HISS+SOC gives ordered PtBr2.5Cl0.5I (Cm) (remark: doubtful: it includes the strain energy of another functional's geometry) an energy of mixing ΔE_mix (reference states: PtCl3I and PtBr3I, both in space group C2/m) of 12.45 meV per atom.
DFT (PBEsol) gives PbZnSnTe3 (Imm2) (remark: without LO-TO splitting) an ω_max(Γ) of 126 cm-1.
MACE-MPA-0 (machine-learned potential) gives TaGe2 (P6222) (+0.75% shear strain between [0001] and [1-100]) a min. optical phonon freq. at Γ (imag. as negative) of 104.0 cm-1.
vdW-DF-cx gives ScRhPtIn (I-4m2) an electronic DOS in a window of about ±0.2 eV centered on the Fermi energy of 0.302 states/eV per atom and an average Fermi velocity of 6.740 10⁵ m/s.
HSE06 hybrid DFT predicts that Sc2MnAuC (P4/mmm) (remark: not the ground state) has a net spin moment of 0.66 μ_B/atom.
DFT-LDA gives Ag3NiAl4 (P4/mmm) an electronic DOS in a window of about ±0.2 eV centered on the Fermi energy of 0.337 states/eV per atom.
DFT-LDA gives NiCo (Fddd) an electronic DOS in a window of about ±0.4 eV centered on the Fermi energy of 1.278 states/eV per atom, a degree of spin polarisation around E_F of -61.28 % and a maximum spin magnetic moment on a single atom of 1.615 Bohr magnetons. As measured, NiCo (Fm-3m) has an ordered moment of 1.8 μB (for Co, neutron diffraction).
HSE06 hybrid DFT gives Ni3S (Cmcm) (remark: doubtful: it relaxed to a cell whose proportions differ from the given one's by over 8%) an electronic DOS in a window of about ±0.2 eV centered on the Fermi energy of 0.300 states/eV per atom.